{"compound": "BeMgSe2", "space_group": "R3m", "method": "r2SCAN+rVV10", "D_calc [g cm⁻³]": 3.71, "atomization energy per atom [eV/atom]": 3.87}
{"compound": "Y3N2Cl", "space_group": "P63/mmc", "method": "r²SCAN", "total magnetic moment per atom [μ_B/atom]": 0.00}